Computed values

## free-standing (-111) slab of monoclinic (P21/c) HfO<sub>2</sub> with 3 cation layers, no adsorbates
PBEsol on r2SCAN+rVV10 geometries results
remark: not checked against measurements
E<sub>surf</sub> (mean of both faces): 1.2 J/m^2
E<sub>rel</sub> (reference: bulk monoclinic P21/c): 534.9 meV per cation
absolute difference in E<sub>vac</sub> between the top and bottom surfaces: 0.00 eV

## WSi2, (3 2 -3) surface, C11b structure, unreconstructed, vicinal to (110)
GGA-PBEsol results
remark: not checked against measurements
E<sub>surf</sub>: 2.8 J/m^2

## unsupported (001) nanosheet comprising 6 cationic layers of t-Hf<sub>0.5</sub>Zr<sub>0.5</sub>O<sub>2</sub> (P42/nmc), 2×1 periodicity, adsorbate-free, plane-by-plane Hf/Zr alternation, hkl relative to a 3.6 × 3.6 × 5.2 Å cell
PBEsol on r2SCAN+rVV10 geometries results
remark: not checked against measurements; it may have no barrier to the lower form; only metastable
E<sub>surf</sub> (mean of both faces): 1.4 J/m^2
E<sub>rel</sub> (reference: bulk monoclinic P21/c): 478.4 meV per cation
absolute difference in E<sub>vac</sub> between the top and bottom surfaces: 0.00 eV

## unsupported (110) nanosheet comprising 12 cationic layers of t-ZrO<sub>2</sub> (P42/nmc), pristine surface, indexed using lattice parameters 3.6, 3.6 and 5.2 Å
r2SCAN+rVV10 results
remark: not checked against measurements; it may have no barrier to the lower form; only metastable
E<sub>surf</sub> (mean of both faces): 2.0 J/m^2
E<sub>rel</sub> (reference: bulk monoclinic P21/c): 332.8 meV per cation
relative energy (vs. this slab's lowest-energy structure found): 21 meV per cation
absolute difference in E<sub>vac</sub> between the top and bottom surfaces: 0.01 eV

## a free-standing (001) film of 6 cation layers cut from anatase (I41/amd) TiO2, 2×2 cell, with 6 H2O taken up on each face per 57 Å² cell
LDA on r2SCAN+rVV10 geometries results
remark: the same calculation in r2SCAN+rVV10 missed its lab check
E<sub>surf</sub> (mean of both faces, relative to the crystal and free H2O at 0 K): -0.9 J/m^2
energy of adsorption on the initially bare film, per H<sub>2</sub>O (negative when energetically favoured): -1.346 eV

## unsupported (0001) nanosheet of 2 cation layers taken from the wurtzite polymorph of GaN (P6_3mc), 2×2 slab, F⁻ on the positive side and H⁺ on the negative side, each at a coverage of 3 per 35 Å²
PBEsol on r2SCAN+rVV10 geometries results
remark: not checked against measurements
E<sub>surf</sub> (mean of both faces, relative to the crystal and free HF at 0 K): 0.1 J/m^2
relative energy (bulk P63mc wurtzite plus free HF at 0 K set to zero): 77.4 meV per cation

## rhodium metal (Fm-3m), (775) face, stepped surface with (111) terraces, unreconstructed
GGA-PBEsol results
remark: not checked against measurements
E<sub>surf</sub>: 2.6 J/m^2

## free-standing (110) film of 10 cation layers cut from zinc blende (F-43m) AlN, 3 HF adsorbed per side per 54 Å², (2×2) surface unit cell, indices of the 4.4 × 4.4 × 4.4 Å bulk cell
r2SCAN+rVV10 results
remark: not checked against measurements
E<sub>surf</sub> (mean of both faces, relative to the crystal and free HF at 0 K): -0.4 J/m^2
relative energy (bulk P63mc wurtzite plus free HF at 0 K set to zero): -13.1 meV per cation
energy of the crystal that it was cut from relative to the bulk wurtzite (P63mc) phase: 47.6 meV per cation
energy of adsorption on the initially bare film, per HF (negative when energetically favoured): -3.483 eV

## cobalt monosilicide (P2<sub>1</sub>3), (310) face, outer planes as cut: Co/Si/Si/Co at depths of 0.0/0.1/0.3/0.5 Å
optB88-vdW//rev-vdW-DF2 results
remark: not checked against measurements
E<sub>surf</sub>: 2.0 J/m^2

## free-standing α-Ga<sub>2</sub>O<sub>3</sub>(01-12) slab (corundum, R-3c) with 7 cation layers, pristine surface, indexed using lattice parameters 5.0, 5.0 and 13.4 Å
r2SCAN+rVV10 results
remark: not checked against measurements
E<sub>surf</sub> (mean of both faces): 2.0 J/m^2
energy relative to the bulk β (C2/m) phase: 468.8 meV per cation
energy of the crystal that it was cut from relative to the bulk β (C2/m) phase: -1.3 meV per cation
absolute difference in E<sub>vac</sub> between the top and bottom surfaces: 1.32 eV

## nickel monoaluminide (Pm-3m), (4 4 -1) facet, unreconstructed stepped surface with (110) terraces, edge termination ranked second in stability by PBEsol at midpoint chemical potentials, minimum coordination number 7 (on Ni), Al-deficient by 0.5 atoms per period vs. bulk and terraces
LDA on rescaled PBEsol geometries results
remark: not checked against measurements
E<sub>surf</sub> (chemical potentials midway between the pure elements' limits): 2.2 J/m^2

## rhodium aluminide (Pm-3m), (100) face, outer planes as cut: Rh/Al/Rh/Al at depths of 0.0/1.5/3.0/4.5 Å
RPBE//rev-vdW-DF2 results
remark: not checked against measurements
E<sub>surf</sub> (at mid-range chemical potentials): 2.5 J/m^2

## unsupported (11-20) nanosheet of 10 cation layers taken from the wurtzite polymorph of ZnO (P6_3mc), each surface carrying 1 added HF per 29 Å²
r2SCAN+rVV10 results
remark: not checked against measurements
E<sub>surf</sub> (mean of both faces, relative to the crystal and free HF at 0 K): 0.5 J/m^2
relative energy (bulk P63mc wurtzite plus free HF at 0 K set to zero): 99.1 meV per cation
energy of adsorption on the initially bare film, per HF (negative when energetically favoured): -1.460 eV

## niobium trialuminide (I4/mmm), (110) face, outer planes as cut: Al2/AlNb/Al2/AlNb at depths of 0.0/1.4/2.7/4.1 Å, axes: 3.8 × 3.8 × 8.6 Å
RPBE//rev-vdW-DF2 results
remark: not checked against measurements
E<sub>surf</sub> (at mid-range chemical potentials): 1.3 J/m^2

## a free-standing (11-20) film of 6 cation layers cut from α (corundum, R-3c) Al2O3, indexed on a 4.8 × 4.8 × 13.0 Å cell, with 2 NH3 taken up on each face per 36 Å² cell
LDA on r2SCAN+rVV10 geometries results
remark: not checked against measurements
E<sub>surf</sub> (mean of both faces, relative to the crystal and free NH3 at 0 K): 0.5 J/m^2
formation energy from bulk corundum (α, R-3c) and free NH<sub>3</sub> molecules at 0 K: 100.3 meV per cation
energy of adsorption on the initially bare film, per NH<sub>3</sub> (negative when energetically favoured): -2.065 eV

## a free-standing (100) film of 4 cation layers cut from α-PbO2-type (Pbcn) GeO2, indexed on a 4.3 × 5.3 × 4.8 Å cell, bare
r2SCAN on r2SCAN+rVV10 geometries results
remark: not checked against measurements
E<sub>surf</sub> (mean of both faces): 1.8 J/m^2
total energy referenced to the bulk rutile structure (space group P42/mnm): 827.5 meV per cation
total energy of the uncleaved crystal relative to that of bulk rutile (space group P42/mnm): 108.8 meV per cation
absolute difference in E<sub>vac</sub> between the top and bottom surfaces: 0.00 eV

## nickel monosilicide (Pnma), (001) face, outer planes as cut: Si/Si/Ni/Ni at depths of 0.0/0.9/1.5/2.2 Å, axes: 5.2 × 3.4 × 5.6 Å
r2SCAN+rVV10//rev-vdW-DF2 results
remark: not checked against measurements
E<sub>surf</sub> (at mid-range chemical potentials): 2.4 J/m^2

## copper (Fm-3m), (111) face, without surface reconstruction
LDA on rescaled PBEsol geometries results
remark: not checked against measurements
E<sub>surf</sub>: 1.8 J/m^2
expt.: Cu (Fm-3m): mean surface energy = 1.725 J/m² (crystal-vapor)